First-principles data

Calculations on the band of the Si-H stretch of SiH bonded to three Si (one mode per cell) at the reacting site before the step H* + H* → H2(g) (at neighbouring atoms of two dimers in one row (Si-H and Ge-H)) on otherwise clean Si(001)-2×1 (2.4 nm² cell) with rev-vdW-DF2 yield a harmonic frequency ω of 2084 cm-1.